| compound | case | functional | remark | energy of two hydroxyls relative to the intact molecule [eV] |
|---|---|---|---|---|
| single water molecule introduced into a-Ga₂O₃ (remaining whole or reacting to form two -OH groups) | at a site beside a void where it rests at charge 0 as two hydroxyls, with O bonded to Ga at 1.82 Å, Ga at 2.08 Å, and O bonded to Ga at 1.88 Å, Ga at 1.98 Å | DD-PBE0 | a learned potential made the glass; not checked against measurements, and a related check on crystals missed; one site in one model | -0.41 |